{"formula": "(Sb, Li) co-doped TiO2 in the α-PbO2 structure (3 Sb and 1 Li on Ti sites per 16 f.u.)", "case": "most favorable arrangement found, no external stress", "xc": "r²SCAN+rVV10", "remark": "this method missed its lab check; the rutile cell can't hold a distortion that may lower it; these methods wrongly put other TiO2 phases below rutile; the α-PbO2-type cell's phonons weren't tested", "energy relative to the rutile phase [meV per formula unit]": 2.7}
{"formula": "α-PbO2-type TiO2 with 1 Zn for Ti and 2 F for O in 16 formula units", "case": "lowest arrangement found, stress-free", "xc": "r²SCAN+rVV10", "remark": "this method missed its lab check; these methods wrongly put other TiO2 phases below rutile; the α-PbO2-type cell's phonons weren't tested", "energy relative to the rutile phase [meV per formula unit]": -10.8}
{"formula": "aluminum- and molybdenum-doped TiO2 anatase (2 Al and 1 Mo in place of titanium in 8 formula units)", "case": "most favorable arrangement found, no external stress", "xc": "DFT-LDA", "remark": "the same calculation in r2SCAN+rVV10 missed its lab check; these methods wrongly put other TiO2 phases below rutile", "energy relative to the rutile phase [meV per formula unit]": -5.9}